Simulation summary

crystal; space group; functional; bulk modulus [GPa]
Al₃Y₄Sr₄Ba₄SiO₁₇N₂F; No. 8; DFT-r2SCAN; 114
GeSi₂N₄; No. 11; DFT-r2SCAN; 235
Hf₆ReZn₅ intermetallic; No. 65; DFT-PBEsol; 138
CdZnP4; C2221; r2SCAN+rVV10; 71
magnesium nickel phosphide Mg₃Ni₄P₄; No. 71; DFT-r2SCAN; 139
cesium barium oxide CsBa₂₀O₂₀; No. 69; r2SCAN+rVV10; 24
nickel aluminum selenide NiAl₂Se; No. 166; DFT-r2SCAN; 47
bismuth nickel oxide Bi₂NiO₄; No. 130; r2SCAN+rVV10; 78
La₅CTe₄; No. 87; r2SCAN+rVV10; 60
PtCuZn2; I4/mmm; r2SCAN+rVV10; 172
Ba4Ti7TaAs8O4; Pmmm; DFT-r2SCAN; 82
HfGaBa₂O₅F; No. 107; DFT-r2SCAN; 143
radium tin oxide Ra₉Sn₄O₁₇; No. 82; DFT-r2SCAN; 93
HgCdTeSe; I212121; r2SCAN+rVV10; 48
neodymium silver oxide NdAgO₂; No. 166; DFT-r2SCAN; 106
scandium nickel silicide ScNi₄Si; No. 187; DFT-r2SCAN; 181
Sn₂KI₄Br; No. 14; DFT-r2SCAN; 10
Y₂CoCuGa₂ intermetallic; No. 26; DFT-r2SCAN; 84
HfNi₁₂Zn₃ intermetallic; No. 229; DFT-r2SCAN; 193
scandium zirconium nitride Sc₃ZrN₄; No. 65; r2SCAN+rVV10; 230
Fe2GaTe; P63/mmc; DFT-PBEsol; 45
MgHg2CdS4; I-42m; r2SCAN+rVV10; 62
Ca2Hg5In; Pmmn; r2SCAN+rVV10; 49
sodium lithium tin oxide Na₃LiSn₂O₆; No. 12; DFT-r2SCAN; 98